When an ordered monolayer of the carboxylic acid C12H24O3 (R-COOH → RCOO* + H*, R = 11-hydroxyundecyl, H* on a surface anion) on (001) face of bare monoclinic HfO2 (2.53 × 10¹⁴ molecules/cm², 2 per cell) is calculated with rev-vdW-DF2 (remark: this kind of calculation missed its lab check; such tilts were far too large; includes a rearrangement of the surface), the average angle between the molecular tails and the surface normal is 65.5 °.
When an O atom (bonded to 1 Ga and 2 Zn at 1.82 to 1.91 Å) (the higher in coupling of 2 such) in a-GaZnO (Ga:Zn = 2:1) (non-defective cell, melt-quench realization 4) is calculated with LAK on r²SCAN geometries (remark: such values missed their lab check; a learned potential made the glass), the ¹⁷O QCC (C_Q) is 5.36 MHz.
When the reaction La-O + H2S → La-SH + H-O of one molecule with one La-O bond in amorphous La2Si2O7 (at one 2.51 Å bond picked as typical, with the attacked La bonded to 8 O, and the leaving O to 1 Si and 3 La at angles of 103°, 106° and 118° to the bond, in the product) is calculated with r²SCAN+rVV10 (remark: a learned potential made the glass; other bonds change too; the molecule splits at another bond first; the attacked bond doesn't fully break), the Bader charge on La at the site of attack is 2.22 e, the q_Bader(leaving O) is -1.49 e, the net atomic charge of the molecule's S from Bader analysis is -0.68 e and the transferred-H Bader charge is 0.64 e.
We ran HSE06 on Mg on Ga's site next to Zn on Ga's site in beta-Ga2O3 in C2/m (charge -1, spin 1/2, on the Ga site with 4 O at a mean 1.84 Å and the Ga site with 6 O at a mean 2.00 Å, about C1 symmetry, nucleus: Mg with 6 O at 2.01 to 2.14 Å, part of the defect, 2.07 Å from the atom with the most spin) (remark: the isotropic part lacks core polarization) and found that its principal value of A(²⁵Mg) with the lowest magnitude is 1.65 MHz, its intermediate-magnitude principal value of the ²⁵Mg hyperfine tensor is 2.47 MHz and its largest-magnitude principal value of the ²⁵Mg hyperfine tensor is 2.47 MHz.